Within r2SCAN+U, Cd₂Cu₈Fe₄O₂₁Sb₂Sc₂ (space group P1) (remark: the magnetic order is undecided) is found to have a maximum local magnetic moment of 4.03 μ_B, a saturation magnetisation μ_0M_s of 0.00 T and an E(lowest non-FM order) − E(FM) of -132 meV per magnetic atom.
Sb₅TiY₄ (space group R-3m) was studied in r2SCAN+rVV10 (remark: the magnetic order is undecided), where its maximum local magnetic moment equals 0.69 μ_B, its saturation magnetisation μ_0M_s equals 0.00 T, its absolute spin polarisation at the Fermi level equals 0.00 % and its E(lowest non-FM order) − E(FM) equals -3 meV per magnetic atom.
Within r2SCAN+rVV10, FeMgMnS₃ (space group P4/nmm) is found to have a maximum local magnetic moment of 3.57 μ_B, a saturation magnetisation μ_0M_s of 0.00 T, an absolute spin polarisation at the Fermi level of 0.00 % and an E(lowest non-FM order) − E(FM) of -482 meV per magnetic atom.
LaNiO₂ (space group C2/m) was studied in r2SCANh, where its maximum local magnetic moment equals 0.92 μ_B, its saturation magnetisation μ_0M_s equals 0.00 T and its E(lowest non-FM order) − E(FM) equals -4 meV per magnetic atom.
Pt₂Sb₃V (space group Imm2) was studied in r2SCAN+rVV10, where its maximum local magnetic moment equals 1.60 μ_B, its saturation magnetisation μ_0M_s equals 0.02 T and its absolute spin polarisation at the Fermi level equals 6 %.
Within DFT-r2SCAN, Cr₂Ge (space group Pmmn) is found to have a maximum local magnetic moment of 3.12 μ_B, a saturation magnetisation μ_0M_s of 0.00 T, an absolute spin polarisation at the Fermi level of 0.00 % and an E(lowest non-FM order) − E(FM) of -326.8 meV per magnetic atom.
Ni2PdSnO5 (space group P1) was studied in r2SCAN+U+rVV10 (remark: the magnetic order is undecided), where its maximum local magnetic moment equals 1.66 μ_B, its saturation magnetisation μ_0M_s equals 0.22 T and its E(lowest non-FM order) − E(FM) equals -27 meV per magnetic atom.
Within DFT-PBEsol, B₄Ca₂FeRh₄ (space group Fmmm) is found to have a maximum local magnetic moment of 1.41 μ_B, a saturation magnetisation μ_0M_s of 0.00 T, an absolute spin polarisation at the Fermi level of 0.00 % and an E(lowest non-FM order) − E(FM) of -38 meV per magnetic atom.
Within DFT-r2SCAN, Ni2GaAl3O8 (space group C2221) is found to have a maximum local magnetic moment of 1.63 μ_B, a saturation magnetisation μ_0M_s of 0.00 T and an E(lowest non-FM order) − E(FM) of -5 meV per magnetic atom.
Within r2SCAN+rVV10, Cu₁₀LiNi₂S₁₆Ta₄ (space group P-4m2) (remark: the magnetic order is undecided) is found to have a maximum local magnetic moment of 0.43 μ_B, a saturation magnetisation μ_0M_s of 0.02 T, an absolute spin polarisation at the Fermi level of 100 % and an E(lowest non-FM order) − E(FM) of 0.0 meV per magnetic atom.
Within DFT-r2SCAN, AlRhSr (space group I4/mmm) is found to have a maximum local magnetic moment of 0.06 μ_B, a saturation magnetisation μ_0M_s of 0.00 T, an absolute spin polarisation at the Fermi level of 0.00 % and an E(lowest non-FM order) − E(FM) of -11 meV per magnetic atom.
Within r2SCAN+U+rVV10, AsCoCuO₅ (space group P-1) is found to have a maximum local magnetic moment of 2.64 μ_B, a saturation magnetisation μ_0M_s of 0.27 T and an E(lowest non-FM order) − E(FM) of -72 meV per magnetic atom.
Within r2SCAN+U, CuF₄Sr (space group I4/mcm) is found to have a maximum local magnetic moment of 0.79 μ_B, a saturation magnetisation μ_0M_s of 0.00 T and an E(lowest non-FM order) − E(FM) of -1 meV per magnetic atom.
Within DFT-r2SCAN, orthorhombic LiO₂ is found to have a maximum local magnetic moment of 0.28 μ_B, a saturation magnetisation μ_0M_s of 0.00 T and an E(lowest non-FM order) − E(FM) of -21 meV per magnetic atom.
Within DFT-r2SCAN, Co₄Hf₃In₃Pd₂ (space group I4/mmm) is found to have a maximum local magnetic moment of 1.44 μ_B, a saturation magnetisation μ_0M_s of 0.00 T, an absolute spin polarisation at the Fermi level of 0.00 % and an E(lowest non-FM order) − E(FM) of -15 meV per magnetic atom.
Within vdW-DF-cx, BiCoRh (space group I-4m2) is found to have a maximum local magnetic moment of 1.58 μ_B, a saturation magnetisation μ_0M_s of 0.00 T, an absolute spin polarisation at the Fermi level of 0.00 % and an E(lowest non-FM order) − E(FM) of -27 meV per magnetic atom.
Within DFT-r2SCAN, Cu3InO6 (space group R-3m) (remark: the magnetic order is undecided) is found to have a maximum local magnetic moment of 0.81 μ_B, a saturation magnetisation μ_0M_s of 0.16 T, an absolute spin polarisation at the Fermi level of 52 % and an E(lowest non-FM order) − E(FM) of 0.0 meV per magnetic atom.
Within r2SCAN+U, CrGa₂O₅ (space group P2/m) (remark: the magnetic order is undecided) is found to have a maximum local magnetic moment of 2.16 μ_B, a saturation magnetisation μ_0M_s of 0.27 T, an absolute spin polarisation at the Fermi level of 100 % and an E(lowest non-FM order) − E(FM) of 1 meV per magnetic atom.
Sc₂SiTi (space group I-4) was studied in DFT-r2SCAN (remark: the magnetic order is undecided), where its maximum local magnetic moment equals 1.10 μ_B, its saturation magnetisation μ_0M_s equals 0.00 T, its absolute spin polarisation at the Fermi level equals 0.00 % and its E(lowest non-FM order) − E(FM) equals -4 meV per magnetic atom.
Within DFT-r2SCAN, CuFe₂Zr (space group P-4m2) (remark: the magnetic order is undecided) is found to have a maximum local magnetic moment of 3.11 μ_B, a saturation magnetisation μ_0M_s of 0.80 T, an absolute spin polarisation at the Fermi level of 9 % and an E(lowest non-FM order) − E(FM) of 1 meV per magnetic atom.
Within DFT-r2SCAN, O₃Sr₄ (space group P4mm) (remark: the magnetic order is undecided) is found to have a maximum local magnetic moment of 0.08 μ_B, a saturation magnetisation μ_0M_s of 0.01 T and an absolute spin polarisation at the Fermi level of 17 %.
Within r2SCAN+U, Al₂Mo₄O₉ (space group P-3c1) is found to have a maximum local magnetic moment of 1.71 μ_B, a saturation magnetisation μ_0M_s of 0.00 T and an E(lowest non-FM order) − E(FM) of -359 meV per magnetic atom.
Mo₂O₅Sr₂ (space group I4/mmm) was studied in DFT-r2SCAN, where its maximum local magnetic moment equals 1.00 μ_B.
Within r2SCAN+U, Sc2Ti3IrO12 (space group P2) is found to have a maximum local magnetic moment of 1.01 μ_B, a saturation magnetisation μ_0M_s of 0.00 T and an E(lowest non-FM order) − E(FM) of -55 meV per magnetic atom.